Sc4ZrZn (No. 123) was studied in r²SCAN, where its occupation n_3d per Sc atom equals 1.9, its centre of gravity of the occupied Sc 3d states with respect to the Fermi energy equals -1.02 eV, its occupation n_4d per Zr atom equals 3.3, its centre of gravity of the occupied Zr 4d states with respect to the Fermi energy equals -1.09 eV, its occupation n_3d per Zn atom equals 9.9 and its centre of gravity of the occupied Zn 3d states with respect to the Fermi energy equals -7.23 eV.
Y3IrGa3Sn2 (P-62m) was studied in r²SCAN, where its occupation n_4d per Y atom equals 2.1, its centre of gravity of the occupied Y 4d states with respect to the Fermi energy equals -2.75 eV, its occupation n_5d per Ir atom equals 8.0, its centre of gravity of the occupied Ir 5d states with respect to the Fermi energy equals -3.19 eV, its occupation n_4s per Ga atom equals 1.1 and its centre of gravity of the occupied Ga 4s states with respect to the Fermi energy equals -7.14 eV.